Calculated properties

wurtzite aluminum nitride [P6<sub>3</sub>mc, hexagonal], substitutional Co on the Al site (CoAl), net spin 4 μB at charge 0 and 3 μB at charge -1 by DD-r2SCAN -> acceptor ionization energy (0/-1) 2.50 eV, trap depth E<sub>c</sub> − E<sub>t</sub> (0/-1) 4.15 eV